First-principles data

Q: What does DFT-PBEsol give for SnGeSi2O8 (space group P1)?
A: The E_f is -2.1 eV atom⁻¹.

Q: What does DFT-PBEsol give for Nb3C2 (space group P4/mbm)?
A: The E_f is -0.3 eV atom⁻¹.

Q: What does DFT-PBEsol give for ordered Sn0.5Ge0.5O2 (space group P2_1/c)?
A: The E_f is -1.6 eV atom⁻¹.

Task: estimate the PET-OMAD-S (machine-learned potential) result for YHf2B6 (space group R-3m).
Answer: E_f -0.9 eV atom⁻¹

Task: estimate the rSCAN result for ordered Ba0.5Ca0.5Ga4 (space group Cmmm) (remark: doubtful: it includes the strain energy of another functional's geometry).
Answer: E_f -0.4 eV atom⁻¹

Q: What does optB88-vdW give for Mg5ZnO6 (space group P31m)?
A: The E_f is -2.8 eV atom⁻¹.

Q: What does PW91 give for a 2D form of V2MoO8 (remark: doubtful: it includes the strain energy of another functional's geometry)?
A: The E_f is -2.1 eV atom⁻¹.

Task: estimate the MACE-MPA-0 (machine-learned potential) result for MnZnTe2 (space group P-3m1).
Answer: E_f -0.2 eV atom⁻¹

Q: What does PBE+D3(BJ) give for WMoSe2Te2 (space group Imm2)?
A: The E_f is -0.4 eV atom⁻¹.

Q: What does rSCAN give for NbW2Si6 (space group C2/m) (remark: doubtful: it includes the strain energy of another functional's geometry)?
A: The E_f is -0.3 eV atom⁻¹.

Task: estimate the MACE-MPA-0 (machine-learned potential) result for Na2HgO2 (space group I4/mmm).
Answer: E_f -1.2 eV atom⁻¹

Task: estimate the r²SCAN+D4 result for IGZO (space group Imma).
Answer: E_f -1.9 eV atom⁻¹

Task: estimate the MACE-MPA-0 (machine-learned potential) result for TiWCr2C2 (space group P4mm).
Answer: E_f -0.4 eV atom⁻¹

Q: What does MACE-MPA-0 (machine-learned potential) give for alpha-titanium monoxide (space group C2/m)?
A: The E_f is -2.6 eV atom⁻¹.
When TiO (C2/m) is measured, the formation enthalpy is -519.61 kJ/mol (s-A (low-temperature), 298 K).

Task: estimate the PET-OMat-S (machine-learned potential) result for LaCe7 (space group Fm-3m).
Answer: E_f 0.0 eV atom⁻¹

Task: estimate the DFT-PBE result for ordered InTe0.5S0.5 (space group Pmn2_1).
Answer: E_f -0.4 eV atom⁻¹

Q: What does MACE-MPA-0 (machine-learned potential) give for Mg5HgSTe3Se2 (space group Cm)?
A: The E_f is -0.9 eV atom⁻¹.

Q: What does SevenNet-0 (machine-learned potential) give for Na4SiO4 (space group P-1)?
A: The E_f is -2.1 eV atom⁻¹.
Measurements on it find a formation enthalpy of -503.5 kcal/mol (298 K).

Q: What does DFT-PBE give for RuNiCu2Al4 (space group Cmmm)?
A: The E_f is -0.5 eV atom⁻¹.

Task: estimate the DFT (LDA) result for 2H-VTe2 (space group P63/mmc) (remark: doubtful: it includes the strain energy of another functional's geometry).
Answer: E_f -0.3 eV atom⁻¹

Q: What does DFT-PBEsol give for ordered Al0.25Ga0.75N (space group P3m1)?
A: The E_f is -0.8 eV atom⁻¹.

Q: What does PET-OMat-S (machine-learned potential) give for α-GeSe (space group Pnma) (remark: doubtful: it includes the strain energy of another functional's geometry)?
A: The E_f is -0.2 eV atom⁻¹.
Experimentally, it has a formation enthalpy of -50.3 kJ/mol (298.15 K).

Task: estimate the DFT-PBEsol result for Sn2Ge4Se3Te3 (space group Cm).
Answer: E_f -0.2 eV atom⁻¹

Q: What does DFT (LDA) give for TaW3C4 (space group Pm-3m) (remark: doubtful: it includes the strain energy of another functional's geometry)?
A: The E_f is 0.0 eV atom⁻¹.

Q: What does DFT-PBE give for YNi2Rh3 (space group Cmmm)?
A: The E_f is -0.3 eV atom⁻¹.

Q: What does revPBE give for Ta6NbSbN8O8 (space group P1) (remark: doubtful: it includes the strain energy of another functional's geometry)?
A: The E_f is -1.5 eV atom⁻¹.

Task: estimate the DFT-PBE result for ordered Be5Hf0.5Zr0.5 (space group P6/mmm).
Answer: E_f -0.2 eV atom⁻¹

Q: What does MACE-MPA-0+D3(BJ) (machine-learned potential) give for ordered Al1.5Ga0.5O3 (space group Pm)?
A: The E_f is -2.9 eV atom⁻¹.

Q: What does MACE-MPA-0 (machine-learned potential) give for CaHfSi2 (space group Amm2)?
A: The E_f is -0.5 eV atom⁻¹.

Q: What does DFT-PBE give for ScIn3O6 (space group R3) (remark: doubtful: it includes the strain energy of another functional's geometry)?
A: The E_f is -2.0 eV atom⁻¹.

Task: estimate the DFT-PBE result for In3Al3P2As4 (space group C222).
Answer: E_f -0.4 eV atom⁻¹

Task: estimate the DFT-PBE result for Ti3GaAl2 (space group P2/m).
Answer: E_f -0.4 eV atom⁻¹